Computed values

| compound | system | method | remark | harmonic wavenumber of the band's lowest mode [cm-1] | harmonic wavenumber of the band's highest mode [cm-1] | harmonic wavenumber (as seen by a field normal to the surface) [cm-1] | harmonic wavenumber (as seen by a field parallel to the surface) [cm-1] |
|---|---|---|---|---|---|---|---|
| amorphous SiO2 with 4.1 OH per nm² | band of the bend of CH bonded to two C and Ru (mixed with the C-C stretch of CH bonded to two C and Ru; the 3rd highest in wavenumber of 4 such; 2 modes per cell) at the reacting site before the step O-H* + O-Ru(C5H5)* → (O)2Ru* + CpH (earlier: RuCp2 binds at O-H and loses Cp as CpH), 1.5 nm² cell | r2SCAN+rVV10 | such values missed their lab check in r2SCAN+rVV10; one small patch, and a learned potential made the glass | 999 | 1015 | 1000 | 1014 |